TiTa₂NbC₄(1 1 0) (P4/mmm, #123), 4.4 Å film by HSE06 -> density of states within about 0.2 eV of the Fermi level 0.288 states/eV per atom
Zr₂RuZn (P4/mmm, #123) by HSE06 -> density of states within about 0.2 eV of the Fermi level 0.240 states/eV per atom
Sc₅ZrAu₄(1 1 0) (P4/mmm, #123), 9.4 Å film by SOGGA -> density of states within about 0.2 eV of the Fermi level 1.004 states/eV per atom
WRh3 (Pm-3m), (311) surface, 10.4 Å film by HSE06 -> density of states within about 0.2 eV of the Fermi level 0.568 states/eV per atom
Cu₂MoCl₆ (R3, #146), 2D form, 2 layers by vdW-DF2 -> density of states within about 0.2 eV of the Fermi level 0.545 states/eV per atom, spin polarisation near the Fermi level 100 %, largest spin moment on one atom 1.729 μB
Y₂ZnSn(0 1 0) (P2₁/m, #11), 8.4 Å film by BEEF-vdW -> density of states within about 0.2 eV of the Fermi level 0.977 states/eV per atom
CoPt₃(1 1 0) (P4/mmm, #123), 7.7 Å film by WC (remark: doubtful) -> density of states within about 0.2 eV of the Fermi level 1.224 states/eV per atom
Sc2PdAg (P4/mmm), (110) surface, 14.1 Å film by r2SCAN+D3(BJ)-ATM (remark: doubtful: the k-mesh, or the interpolation on it, may be too coarse) -> density of states within about 0.2 eV of the Fermi level 0.730 states/eV per atom